DFT results

SrRuO3 (I4/mcm), +3% uniaxial strain along [110] / PBE / magnetic moment per atom: 0.37 μB/atom; vs observed: unstrained SrRuO3 (GdFeO3-type orthorhombic perovskite, Pnma): saturation moment per atom 0.32 μB (approximate)
SnO2 (P4_2/nmc) / HSEsol / theoretical E_gap: 2.35 eV; vs observed: SnO2 (rutile, P42/mnm): band gap 3.7 eV
FeCu3 (P4/mmm), biaxially strained by -1.2% in the (001) plane / PET-OMat-S (machine-learned potential) / average volume per atom: 11.9 Å3/atom
hexagonal Gd2O3 (P-3m1), +2.4% uniaxial strain along [0001] / LDA / maximum local spin moment: 6.878 μB